Calculated properties

Crystal  Case  Method  Remark  Result
otherwise H-saturated Si(001)(2×1) containing rebonded SB steps  reaction SiH3CH3(g) → SiH2CH3* + H* (dissociative adsorption) at the two atoms of the upper terrace's last dimer (bare Si and bare Si), slab model with a 4.73 nm² lateral cell  HSE06-D3(BJ)//r2SCAN+rVV10 with a CCSD(T) cluster correction  r2SCAN+rVV10 missed its lab check on barriers  activation energy from the adsorbed state 0.25 eV; ETS relative to separated reactants 0.05 eV; reverse reaction barrier 2.27 eV; overall energy barrier (largest rise from any state to a later one) 0.25 eV
α-cristobalite SiO2(101) with 4.9 single Si-OH groups per nm²  etch step (*O)2SiF2 + HCl(g) + H2O(g) → (*O)SiClF2 + *OH + H2O(g) (HCl breaking the Si-O back bond, with H2O as the proton's relay; once the site has reacted with 1 HF), periodic surface cell, 1.63 nm² in area  RPBE//r2SCAN+rVV10  r2SCAN+rVV10 missed its lab check on barriers; a higher saddle may lie on the way; the saddle covers only a later part of the step; the saddle covers only part of the step  activation energy from the initial state 1.24 eV; transition state energy with respect to the separated reactants 0.89 eV; backward barrier from the adsorbed product state 0.51 eV